DFT results

| Formula | Space group | System | Theory | Effective mass of electrons [m_0] |
|---|---|---|---|---|
| Ga₃P₂As | P3m1 | [112̄0], [0001] shear strain component = +4.5% | GLLB-SC | 0.19 |